Simulation summary

Q: What does HSE06 give for Li2NaTaSe2S2 (Fmm2, orthorhombic)?
A: The volume is 25.2 Å³ per atom.